| compound | system | functional | remark | B_VRH [GPa] | G_VRH [GPa] |
|---|---|---|---|---|---|
| polar orthorhombic (Pca21) HfO2 with Y on 12.5% of the cation sites and compensating vacancies on 3.12% of the O sites, with the dopants filling adjacent cation planes in turn, normal to the polar phase's a axis | stress-free, Hf28Y4O62 cell | r²SCAN | not checked against measurements | 213 | 96 |
| polar orthorhombic (Pca2_1) HfO2, La on 3.12% of cation sites, Al on 3.12% of cation sites, compensating O vacancies on 1.56% of O sites | cell and ions relaxed to zero stress, single Hf30LaAlO63 SQS cell | r2SCAN+rVV10 | not checked against measurements | 202 | 111 |